First-principles data

tetragonal Cs₄RbCa₂As₃ in I4/mmm, no. 139
functional: RPBE
remark: doubtful: it includes the strain energy of another functional's geometry
energy of mixing from Rb5Ca2As3 and Cs5Ca2As3 in the I4/mmm structure: 1.829 meV/atom